First-principles data

At the LDA level, AgAuS2 (C2/m) (+2% uniaxial strain along [100], other dimensions held) (remark: without LO-TO splitting) shows a highest zone-center phonon of 319 cm-1.
At the vdW-DF2 level, ordered Sn$_{0.5}$Si$_{0.5}$P (#122) shows a volume of 24.6 Å³/atom.